Calculated properties

LAK predicts that orthorhombic zirconium palladium silicide ZrPdSi₂ (space group Pmn2₁, orthorhombic) has a density of states within about 0.4 eV of the Fermi level of 0.290 states/eV per atom.
r²SCAN gives orthorhombic Y-Mn-Ni-Co compound Y₂MnNiCo₂ (space group Pmma, orthorhombic) (1 + 1 superlattice) a net moment of 0.80 μB/atom.
SevenNet-0 (machine-learned potential) gives monoclinic copper nickel indium antimonide CuNiInSb (space group P2₁, monoclinic) (2 + 2 superlattice) a bulk modulus of 89 GPa.
PET-MAD-S 1.6+D3(BJ) (machine-learned potential) gives a sheet of Sb2Se2Te (two layers, turned 180°, Se over Se) a binding energy of the two layers of 0.340 J/m².
GGA-PBEsol predicts that trigonal copper scandium gallium oxide Cu₂ScGaO₄ (space group P3̄m1, trigonal) (1 + 1 superlattice) has a mean electron mass of 0.48 m_e.
PET-MAD-S 1.6 (machine-learned potential) predicts that hexagonal lithium scandium sulfide LiScS₂ (space group P6̄m2, hexagonal) has an energy of formation of -1.87 eV/atom.
PET-OMAD-S (machine-learned potential) predicts that Hf5Ti5Nb2 (space group Pc) (2 + 2 superlattice) has a bulk modulus of 98 GPa.
PET-MAD-S 1.6 (machine-learned potential) predicts that Hf2WMoSi4 (space group Pmm2) has a shear modulus (Hill average) of 75.83 GPa, a Young's modulus (Hill average) of 197.0 GPa, a highest zone-centre vibration of the computed cell of 404.7 cm⁻¹, a Poisson's ratio (Hill average) of 0.299, a longitudinal speed of sound in a polycrystal of 5.259 km/s and a transverse speed of sound in a polycrystal of 2.818 km/s.
GGA-PBE predicts that Mg3S2Se (space group P-3m1) has a hole mass (harmonic mean over directions) of 0.457 m_e.
GGA-PBE predicts that GdScO3 (space group P3m1) (3 + 3 superlattice) has a hole mass (harmonic mean over directions) of 1.093 m_e and a largest spin moment on one atom of 6.750 μB.
PBE+D3(BJ) predicts that a nanosheet of GaSe (gallium selenide) has an energy of formation of -0.50 eV/atom.
GGA-PBE gives hexagonal Sc-Nb compound ScNb (space group P6̄m2, hexagonal) (3 + 3 superlattice) a volume of 21.3 Å³/atom.